Formula & Symmetry & Functional & Remark & Highest-frequency Γ mode without LO–TO splitting [cm-1] \\
\hline
MgZnRh2 & P4/mmm, #123 & PBEsol & without LO-TO splitting & 311 \\
Zn2PtHf & Fm-3m, #225 & PBEsol & without LO-TO splitting & 212 \\
CdMgSTe & P3m1, #156 & optPBE-vdW & without LO-TO splitting & 335 \\
BaYF5 & P4/mmm & r2SCAN & without LO-TO splitting & 437 \\